Crystal	Space group	Functional	Result
RuMn2Se4	C2/m	DFT-r2SCAN	volume 19.4 Å³ per atom
BaTi4P6O24	R-3	DFT-r2SCAN	Vzz at the Ba nucleus -24.4 ×10²¹ V/m²; η of the EFG at Ba 0.00; magnitude of e²qQ/h at the Ba site 139 MHz; highest NQR transition frequency for Ba 69.6 MHz; Vzz at the P nucleus 0.77 ×10²¹ V/m²; η of the EFG at P 0.59
C10H8N4O2	P-1	r2SCAN+rVV10	C24 0.9 GPa; C25 -0.2 GPa; C26 -5.7 GPa; C34 -1.2 GPa; C35 2.4 GPa; C36 0.0 GPa
PtHF6	C2/m	r2SCAN+rVV10	hole eff. mass (b direction) 5.6 m_e; effective mass of holes at 10° to the a-axis 6.1 m_e; effective hole mass along a direction tilted 10° from the normal to the a–b plane 24 m_e
Nb2MoRh9	P4/mmm	DFT-r2SCAN	reflectance at 450 nm 70 %; reflectance at 550 nm 68 %; reflectance at 633 nm 67 %; reflectance at 650 nm 66 %
Pt14MnMo	P4/mmm	DFT-r2SCAN	DOS at the Fermi level 1.06 per eV per atom
VTaP	P-62m	DFT-r2SCAN	ε′(633 nm) 3.0; imaginary part of the relative permittivity at 633 nm 37
Pd4Pt3Au2	C2/m	DFT-r2SCAN	calculated electronic band gap Eg with SOC included 0.00 eV
LaCeTaN4	Cmcm	DFT-r2SCAN	minimum Ta–N interatomic distance 1.95 Å; minimum Ce–N interatomic distance 2.09 Å; minimum La–N interatomic distance 2.39 Å
Cu7La8O19	C2/c	DFT-r2SCAN	rigidity modulus 62.9 GPa; Young's modulus 165 GPa; Poisson's ratio 0.31; density 6.97 g/cm³; bulk modulus under hydrostatic loading 146 GPa; A^U 0.14
CdAg	Pm-3m	DFT-r2SCAN	reflectance at 450 nm 65 %; reflectance at 550 nm 59 %; reflectance at 633 nm 57 %; reflectance at 650 nm 64 %
La2MgTcO6	C2/m	DFT-r2SCAN	T_MFA 47 K; Curie–Weiss temperature -85 K